B diffusion along the symmetrical [1-10] tilt boundary (Σ = 3, (111) boundary plane) in face-centred cubic Cu by DFT (PBEsol) (remark: the same calculation in r2SCAN missed its lab check) => substitutional boron energy relative to the most stable boron state there 0.07 eV, energy of the B interstitial relative to the lowest-energy B configuration there 0.00 eV
Mg/Ta co-doped zinc-blende GaN (4.17% Mg and 2.08% Ta, as fractions of cation sites), σ = 0, single SQS configuration, Ga45Mg2TaN48 by r²SCAN+rVV10 => mean Bader net atomic charge on gallium 1.65 e, mean Bader net atomic charge on tantalum 2.50 e, mean Bader net atomic charge on magnesium 1.69 e, mean Bader net atomic charge on nitrogen -1.67 e
Si solute at the fcc Al Σ5 (001) twist grain boundary, 1 solute atom per 0.80 nm² by RPBE (remark: the same calculation in r2SCAN missed its lab check) => solute segregation energy to the lowest-energy site from a substitutional site in bulk Al (negative if bound) -0.20 eV
GaSe-prototype AlSe (one layer) over a polar α-In2Se3-prototype Ga2Se3 monolayer, 1×1 on 1×1 cells, the polar layer strained to fit, as the polar layer's dipole switches from away from GaSe-type AlSe to toward it by HSE06-D3(BJ) on r²SCAN+rVV10 geometries (remark: not checked against measurements) => energy change per unit area 1.10 meV/Å^2, shift of the electrostatic potential in the vacuum above relative to that in the vacuum below 2.658 V
W(110), with half a layer of O in threefold hollows (2×1), surface W atom (bonded to 2 O and 10 W, and to S of the adsorbate; 1.2 Å below the adsorbate-free surface's top heavy atom) beside the adsorbed product of the step H2S → SH* + H* (H2S dissociates at a bond to H), coverage 0.88 per nm² by r²SCAN ΔSCF on r²SCAN+rVV10 geometries (remark: its lab check passed, but had no case like this; the product may have lower forms) => binding energy of the W 4f7/2 photoemission line (zero at the Fermi level, calibrated using one measured line) 31.77 eV, W 4f7/2 chemical shift referenced to the substrate's own W 4f7/2 line 0.38 eV, W 4f7/2 BE shift from the substrate line (initial-state part only) 0.50 eV, core-hole screening contribution to the W 4f7/2 BE shift relative to the substrate signal -0.12 eV
amorphous Ga-Zn-O with Ga:Zn = 5:1, 102 O atoms, quenched sample no. 7, free of defects by r2SCAN meta-GGA (remark: not checked against measurements; a learned potential made the glass) => initial-state σ(ΔEB) of O 1s across atoms 0.38 eV, minimum initial-state O 1s binding energy shift relative to the mean -0.71 eV, largest upward shift of the O 1s core-level binding energy from its site-averaged value (initial-state model) 0.88 eV
antiparallel bilayer of GaSe-type InS sliding from AbbA BaaB to AbbA CbbC stacking, bottom-up stacking notation, uppercase anions by DFT-LDA (remark: not checked against measurements) => in-plane lattice constant held at the single-layer value 3.804 Å, interlayer sliding barrier from the AbbA CbbC stacking 20.10 meV per unit cell, sliding barrier per area (out of AbbA CbbC stacking) 1.604 meV/Å², sliding barrier out of AbbA BaaB stacking 19.01 meV per unit cell, peak interlayer shear stress (out of AbbA CbbC stacking) 404 MPa
individual gold atom adsorbed on the (111) surface of silver under an equibiaxial compressive strain of 1.5% by DFT (PBEsol) (remark: the same calculation in r2SCAN+rVV10 missed its lab check on metal adatoms) => Eb of the adatom relative to the free atom (negative = bound) -2.911 eV
V_Ge near the HfO2/Ge(001) interface, 4-fold Ge-coordinated site in Ge, 3.2 Å away from interface 1, where the upper Ge(001) face meets HfO2 by r2SCAN meta-GGA (remark: one site in one model; includes a wider rearrangement of the stack; an unsure charge correction; the same calculation in HSE06 missed its lab check) => effective electron correlation energy, U_eff, of the defect in charge state +3 0.15 eV, effective electron correlation energy, U_eff, of the defect in charge state +2 0.55 eV, effective electron correlation energy, U_eff, of the defect in charge state +1 0.11 eV
ligand exchange [Ga(C5H7O2)(H2O)4]²⁺ + C5H7O2⁻ ⇄ [Ga(C5H7O2)2(H2O)2]⁺ + 2 H2O in aqueous medium, ligand, in any protonation state: acetylacetonate by PBE0-D3(BJ)/SMD//B3LYP-D4 with 12 explicit outer waters (remark: the same calculation in ωB97M-V/SMD missed its lab check; the method's mean absolute error on like measurements is 3.3 log units) => log10 of the complex formation constant at 25 °C 11.4
the Si vacancy on Si-terminated C40 NbSi2(10-11), top atoms shifted to the lowest form found in the cut's own cell by RPBE (remark: the same calculation in r2SCAN missed its lab check on pure metals' adatoms; its lowest form is 2 × Si vacancy plus Si adatom; a lower path may exist; this form of the face wouldn't be stable in equilibrium) => hopping barrier across [010] measured from the deepest metastable state on the hop path 1.00 eV, transition-state energy relative to the unreconstructed defect for migration perpendicular to [010] 1.01 eV
AlN with an amorphous structure, reaction Al-N + CH3OH → Al-OCH3 + H-N of one molecule with one Al-N bond, local geometry of one site picked for a low-energy final state: 1.83 Å bond from the attacked Al (4 N ligands) to the leaving N (bound to 3 Al, angles to the bond 116° and 136°) by r²SCAN+rVV10 (remark: a learned potential made the glass; the molecule falls apart with no barrier) => computed Γ–Γ gap of the periodic cell in the product configuration 2.79 eV
Pd substituting for Ta in amorphous Ir45Ta55, site average by RPBE on r²SCAN geometries (remark: not checked against measurements; a learned potential made the glass; only 2 sites gave a value) => site-substitution energy against elemental bulk Pd and Ta 0.18 eV
cubic InP (indium phosphide) (F-43m), substitutional Ge on the In site at the In core of a Lomer dislocation, Burgers vector 1/2⟨110⟩, line along ⟨110⟩, glide plane (001), core structure: 5/7 ring, one defect per 16.7 Å of line by HSE06 on r²SCAN geometries (remark: the same calculation in r2SCAN missed its lab check in Si; includes the potential of a charged line, which depends on the cell; the crystal between the cell's cores is strongly sheared) => binding energy to the dislocation in charge state +1 (positive = attractive) 1.29 eV
encounter complex for gas-phase conversion of WH3Cl2 and AlH3 into WH4Cl and AlH2Cl by ligand exchange, calculated as a doublet by ωB97X-D3(BJ) => H–Al Mayer bond order (longer extra bond linking the reactants) 0.15, overall charge on the first reactant's atoms by Hirshfeld (stockholder) partitioning -0.01 e, summed atomic spin populations Σρ_spin of the reactant 1 fragment 0.97
strontium and niobium co-doped o-HfO2 (Pbcn), dopant contents 6.25% Sr and 12.5% Nb of cation sites, σ = 0, single SQS configuration, Hf26Nb4Sr2O64 by r²SCAN+rVV10 (remark: not checked against measurements) => energy relative to the polar orthorhombic Pca2_1 phase 26.8 meV per formula unit
amorphous 2:1:2 indium-gallium-zinc oxide, Zn atom (bonded to 4 O; 3.93 Å from the defect) at an O vacancy (charge 0; the missing O was bonded to 2 In and 2 Ga; nearest metals In at 1.9 Å, Ga at 2.1 Å, Ga at 2.2 Å, In at 2.4 Å and Zn at 2.9 Å) by HSE06 on r²SCAN geometries (remark: such values missed their lab check; a learned potential made the glass; it may ionize in a larger cell; the sign means little, as η is near 1) => nuclear quadrupole coupling constant C_Q of ⁶⁷Zn 22.4 MHz
amorphous 5:1:6 indium-gallium-zinc oxide, O atom (bonded to 3 In; 3.95 Å from the defect) at interstitial H (charge -1; as a hydroxyl; nearest metals Zn at 2.4 Å, Zn at 2.4 Å, In at 2.6 Å, In at 2.7 Å and Ga at 3.1 Å) by r2SCAN meta-GGA (remark: such values missed their lab check; a learned potential made the glass; it may ionize in a larger cell; metals trap two of the electrons, and in HSE06 such forms are almost never as stable as charge +1) => ¹⁷O quadrupole coupling constant (C_Q) 4.91 MHz, asymmetry ηQ of the quadrupole coupling tensor 0.66
amorphous Ga-Zn oxide (Ga:Zn = 1:1), O atom (bonded to 1 Ga and 3 Zn; 3.44 Å from the defect) at an O vacancy (charge 0; the missing O was bonded to 2 Ga and 1 Zn; nearest metals Ga at 1.4 Å, Zn at 1.9 Å, Ga at 2.0 Å, Ga at 3.3 Å and Ga at 3.4 Å) by LAK on r²SCAN geometries (remark: such values missed their lab check; a learned potential made the glass) => ¹⁷O quadrupole coupling constant (C_Q) 2.01 MHz
B2H6 adsorbed on bare θ-TaN(0001), ending in Ta, coverage 1.12 per nm², reacted: split into BH (on Ta), 3 × H (on Ta) and BH2 (on Ta), 5 B-H bonds opened by r²SCAN+rVV10 (remark: the surface is metastable, as it has a lower form) => shortest B-Ta bond length between adsorbate and surface 2.15 Å, shortest H-Ta bond length between adsorbate and surface 1.94 Å
4H-SiC (P63mc), S on C's site next to vanadium (V, which isn't a vacancy) on Si's site, 4H polytype, charge 0, spin 3/2, on the quasi-cubic site of C and the quasi-cubic site of Si, about Cs symmetry, nucleus: V with 4 C at 2.02 to 2.49 Å and 1 S at 2.30 Å, part of the defect and with the most spin by HSE06 hybrid DFT (remark: transition-metal guests' couplings missed their lab check; the orbital term is left out, and may be large) => weakest principal component of the vanadium-51 hyperfine coupling -63.3 MHz, second-strongest principal component of the vanadium-51 hyperfine coupling -67.9 MHz, ⁵¹V principal hyperfine parameter Aii of greatest magnitude -86.0 MHz, core spin-polarization contribution to A_iso(⁵¹V) -180 MHz
m-zirconia, O monovacancy next to Ga replacing Zr, charge +2, spin 1/2, on the O site with 3 Zr at a mean 2.09 Å, about C1 symmetry, nucleus: O with 1 Ga at 1.97 Å and 2 Zr at 2.18 to 2.68 Å, with the most spin by HSE06 hybrid DFT => ¹⁷O isotropic hyperfine coupling constant -53.4 MHz, anisotropic ¹⁷O hyperfine coupling constant b (A∥ = a + 2b) -127 MHz, eQV_zz/h at the ¹⁷O nucleus -12.8 MHz, asymmetry of the EFG tensor 0.32, integrated spin magnetization in the atom's Voronoi volume 0.846 electrons, net s-electron spin within the atom's projector augmented-wave sphere 0.013 electrons
MeOH adsorbed on fluorinated α-Al2O3(0001), with 5.1 terminal F and 5.1 bridging F per nm², 0.73 intact molecules per nm² by r²SCAN+rVV10 (remark: a bond of the surface opens) => net QTAIM charge of the adsorbate 0.01 e, vacuum level shift upon adsorption -1.16 eV
cubic Au (gold) (Fm-3m), unsupported (111) film with a thickness of 0.71 nm, made, 3 layers of atoms, upper face decorated with ordered chlorine adatoms at an areal density of 6.8 nm⁻² by r2SCAN meta-GGA => electronic density of states D(EF) per atom of the conducting material 0.418 states/(eV atom)